Simulation summary

## InRh3Sn2Y3 (Amm2)
r2SCAN results
D(E_F) with spin-orbit interaction: 0.73 per eV per atom

## MnNi2Zn (Fm-3m)
r2SCAN results
electronic DOS at the Fermi energy: 0.25 per eV per atom